DFT results

With TASK, we obtain for Si on C's site near the interface of nitrided SiO2 on the polar faces of 4H-SiC (5.8 Å into the 4H-SiC from interface 2, the C face, (000-1), of 4H-SiC against nitrided SiO2, at a site bonded to 4 Si) (remark: one site in one model; the same calculation in HSE06 missed its lab check) an effective correlation energy U_eff at charge state +1 of 0.51 eV.